compound & symmetry & system & method & result \\
\hline
monoclinic B$_3$Al$_2$As$_5$ & C2 & (100) surface, 16.5 Å thick & r²SCAN & CBM depth below vacuum 3.70 eV \\
tetragonal Ru$_2$Rh$_4$CoPtAl$_8$ & I4mm & - & r²SCAN & magnetic moment per atom 0.05 μB/atom \\
PbCdTe2 & - & sheet & GGA-PBE & lattice constant a 4.585 Å; thickness d from the bottommost to the topmost atom 5.525 Å \\
orthorhombic Sn$_2$GeSiO$_8$ & Cmmm & neutral Sn vacancy defect, calculated in a cell of 24 atoms & HSE06+D3(BJ) & calculated largest spacing between adjacent energy levels near the Fermi level 1.893 eV; calculated highest occupied to lowest unoccupied eigenvalue gap 0.329 eV; net μ$_{spin}$ per cell 2 Bohr magnetons; maximum local spin moment 0.606 Bohr magnetons \\
tetragonal Th$_2$Ag & I4/mcm & (101) surface, 4.5 Å thick & r²SCAN & density of states within about 0.2 eV of the Fermi energy 1.134 states/eV per atom \\
SnSi3 & P3m1 & (11-20) surface, 8.0 Å film, hydrogen-capped & HSEsol & calculated direct gap E$_g$,dir 2.479 eV \\
orthorhombic Ti$_2$CoNiSi$_2$ & Pmn2$_1$ & - & GGA-PBE & lattice constant a 3.670 Å; lattice constant b 6.151 Å; c lattice constant 6.973 Å \\
W2CO & P3m1 & (11-20) surface, 8.8 Å film & GGA-PBEsol & surface energy σ 0.64 J/m^2 \\